amorphous SiO₂ surface model (OH coverage = 4.1 nm⁻²), band of the C-H stretch of CH3 bonded to C (one mode per cell) at the reacting site before the step (O)2Hf(NEtMe)2* + H2O → (O)2Hf(NEtMe)(OH)* + HNEtMe (earlier: Hf(NEtMe)4 binds at O-H and loses NEtMe as HNEtMe, then the grafted group loses NEtMe as HNEtMe to another O-H), lateral cell size 1.5 nm² by PBEsol (remark: not checked against measurements; one small patch, and a learned potential made the glass) => surface-normal component of the infrared intensity per cell 0.1 km/mol
Ga-Zn-O in the amorphous phase (Ga:Zn at. ratio 2:1), Ga atom (neighbours O at 1.88, 1.89, 1.91 and 2.34 Å; H at 1.58 Å; nearest metal Zn at 2.75 Å; 1.58 Å from the defect) at interstitial H (charge -1; as H on metal; nearest metals Ga at 1.6 Å, Zn at 1.9 Å, Ga at 3.0 Å, Ga at 3.3 Å and Ga at 3.6 Å) by LAK on r2SCAN geometries (remark: such values missed their lab check; a learned potential made the glass; usually not the lowest form at this charge; includes a lasting rearrangement of the glass) => ⁷¹Ga NMR quadrupolar coupling parameter C_Q -15.9 MHz, EFG tensor asymmetry 0.73
2H-moly disulfide in P6₃/mmc, #194, (F_{S}–C_{S}) defect complex, 2H polytype, at the measured lattice, charge -1, Cs symmetry, local vibrational mode: the highest of 4 by r2SCAN => harm. freq. 722 cm^-1, harmonic vibrational wavenumber after ¹²C → ¹³C isotopic substitution of the defect's C 696 cm^-1
[Bi(C₂H₆O₇P₂)(H₂O)₆]⁺(aq) ⇌ [Bi(C₂H₅O₇P₂)(H₂O)₄](aq) + 2 H₂O + H⁺(aq), ligand, in any protonation state: 1-hydroxyethane-1,1-diphosphonate by PBE0-D3(BJ)/SMD//B3LYP-D4 with 12 explicit outer waters (remark: the same calculation in ωB97M-V/SMD missed its lab check; the method's mean absolute error on like measurements is 2.2 log units) => pK_a at 25 °C -1.8